Computed values

Within HSE, V_O + 1H defect complex in low-density a-InGaZnO4, ρ = 5.24 g cm⁻³ (mean over 4 sites with 1 In + 1 Ga + 1 Zn around the site) (remark: a learned potential made the glass; not checked against measurements) is found to have an easiest single-hop barrier for conversion of metal-bound hydrogen to hydroxyl, charge state +1 of 1.28 eV.